Simulation summary

When the reaction SiCl2N(CH3)2* → SiClN(CH3)2* + Cl* on Si-terminated ZrSi2(021) (axes c < a < b) is calculated with harmonic transition-state theory on rev-vdW-DF2 (remark: this method missed its lab check on barriers; the barrier may be too low, as DFT didn't follow the whole path), the log10 of the forward rate constant in s⁻¹ (200 °C) is 9.1, the log10 of the forward rate constant in s⁻¹ (300 °C) is 9.5, the log10 of the forward rate constant in s⁻¹ (400 °C) is 9.8 and the log10 of the backward rate constant in s⁻¹ (300 °C, per site at unit coverages) is 5.3.
When the gas-phase dissociative electron attachment e⁻ + Ta(iPr)Cl4 → Ta(iPr)Cl3⁻ + Cl is calculated with PBE0-D3(BJ)//ωB97X-D3(BJ) (remark: not checked against measurements), the thermochemical threshold energy at 0 K is 2.50 eV.
When the gas-phase dissociative electron attachment e⁻ + CoCp(PH3) → CoCp⁻ + PH3 is calculated with PBE0-D3(BJ)//ωB97X-D3(BJ) (remark: not checked against measurements; a structure keeps a stray imaginary mode), the thermochemical threshold energy at 0 K is 0.80 eV.
When the Va_P defect in cubic GaP (charge +2, spin 1/2, about C3v symmetry, nucleus: P with 4 Ga at 2.31 to 2.39 Å, 2.31 Å from the atom with the most spin, mean of 3 alike) is calculated with HSE06 (remark: this charge is never the stable one; the isotropic part lacks core polarization), the principal ³¹P hyperfine value (smallest in size) is -2.40 MHz, the principal ³¹P hyperfine value (middle in size) is -3.89 MHz and the principal ³¹P hyperfine value (largest in size) is 11.5 MHz.
We ran scalar-relativistic r2SCAN on a pair of neutral Zn and Cd atoms in vacuum (lowest-lying state found, taken as positive with the positive pole at Cd) and found that its dipole moment (1.4 Å apart) is 0.03 D, its dipole moment (1.5 Å apart) is -0.18 D, its dipole moment (1.6 Å apart) is -0.16 D, its dipole moment (1.8 Å apart) is -0.12 D, its dipole moment (2 Å apart) is -0.08 D and its dipole moment (2.2 Å apart) is -0.06 D.
We ran r2SCAN-D4/SMD//B3LYP-D4 with no outer waters and a literature proton hydration energy on the aqueous-phase reaction C5H8O2 = C5H7O2⁻ + H⁺ (ligand, in any protonation state: acetylacetonate) (remark: the same calculation in ωB97M-V/SMD missed its lab check; the method's mean absolute error on like measurements is 3.4 log units) and found that its pKa at 25 °C is 11.2.
We ran HISS on V_O + 2 H near the amorphous SiO2/amorphous InGaZnO4 interface, model 2 (distance from interface 1 into the amorphous InGaZnO4: 0.5 Å) (remark: one site in one model; includes a wider rearrangement of the stack; a lower structure may be missing; the passivant doesn't stay bonded at the defect; a nearby site is lower; a lower state of another sort isn't counted; an unsure charge correction; not checked against measurements) and found that its passivation reaction energy (negative if exothermic) exchanging atoms with H2 molecules (Fermi level at mid-gap of amorphous InGaZnO4) is -3.03 eV.
We ran r2SCAN on Al substituting for Zr in a TiN(001)/monoclinic ZrO2(010)/TiN(001) stack (d = 2.4 Å from the electrode's outermost plane, interface 1, 1 N + 6 O coordination, 9.2×10¹³ cm^-2) (remark: one site in one model; only its sign was checked against measurements) and found that its shift of the electron barrier (positive if the effective work function rises) is 0.13 eV.
When the reaction Si-H* + MoO2Cl2 → Si-Cl* + MoHO2Cl (ligand's swap with surface hydrogen) on H-passivated Si(100)-(2×1), each dimer atom bonded to one H (1.18 nm² supercell) is calculated with HSE06-D3(BJ)//r2SCAN+rVV10 with a CCSD(T) cluster correction (remark: not checked against measurements), the activation barrier (from the adsorbed state) is 1.05 eV, the reverse barrier (from the adsorbed products) is 0.68 eV and the overall barrier (largest rise from any state to a later one, desorption included) is 1.05 eV.
We ran HSE06-D3(BJ)//r2SCAN+rVV10 on the reaction SiMe3(NMe2) → SiMe3* + NMe2* (opening one of the surface's Si-O bonds; SiMe3(NMe2) = (dimethylamino)trimethylsilane) on α-cristobalite SiO2(101) with 4.9 OCH3 per nm² (1.63 nm² cell) (remark: r2SCAN+rVV10 missed its lab check on barriers; a lower path may exist) and found that its transition-state energy (relative to the separated reactants) is 2.80 eV.
When an O atom (bonded to H and C, and to Ge of the surface) of intact adsorbed EtOH on bare Ge(100), with buckled dimers (p(2×2)) (coverage 0.78 per nm²) is calculated with r2SCAN ΔSCF on r2SCAN+rVV10 geometries, the core-level O 1s binding energy (from the vacuum level of the adsorbate-free surface, calibrated to one measured line) is 538.83 eV.
When an As atom (bonded to 3 H, and to Ru of the surface) of intact adsorbed AsH3 on bare Ru(0001) (coverage 0.99 per nm²) is calculated with PBEsol ΔSCF on r2SCAN+rVV10 geometries (remark: not checked against measurements; at best metastable, as a reacted form is lower), the core-level As 3d5/2 binding-energy shift (relative to As bonded to 3 H in gaseous AsH3, after adding the adsorbate-free surface's work function) is -1.39 eV.
When a single Co adatom on Cu(110) is calculated with PBEsol (remark: the same calculation in r2SCAN+rVV10 missed its lab check on metal adatoms), the adsorption energy from the free atom (negative if bound) is -4.135 eV.
When the reaction [C5H4N]* + Mo(CO)6 → [C5H4N]Mo(CO)5* + CO at a full inhibitor layer of pyridine (bound by pyridine → C5H4N* + ½ H2; 4.7 per nm²) on bare W(110) (1.48 nm² cell, gas at 10 Pa) is calculated with transition-state theory on r2SCAN+rVV10 (remark: not checked against measurements; a higher saddle may lie on the way; with estimated vibrations), the Arrhenius activation energy of the reaction from the adsorbed state (250 °C) is 2.80 eV, the log10 of the prefactor of the reaction from the adsorbed state in s⁻¹ (250 °C) is 10.0, the log10 of the rate constant of the reaction from the adsorbed state in s⁻¹ (250 °C) is -17.0, the log10 of the reverse rate constant in s⁻¹ (250 °C) is 4.0 and the log10 of the reaction probability per collision (250 °C) is -30.3.
When the reaction Cr* + Al(CH3)3(g) → [1 Al in Cr's place]* + Cr(CH3)3(g) at a top Cr atom (originally bonded to 5 O) on clean Cr2O3(01-12) surface (1.32 nm² supercell) is calculated with RPBE//r2SCAN+rVV10 (remark: not checked against measurements), the reaction energy of the conversion is 0.24 eV.
When the Os_Si defect in 4H-CSi (No. 186) (Si_k site, net magnetic moment 2 μB when the charge is +2 and 1 μB when it is +1) is calculated with r2SCAN (remark: this method missed its lab check), the transition level above valence band (+2/+1) is 0.14 eV and the transition level below conduction band (+2/+1) is 2.47 eV.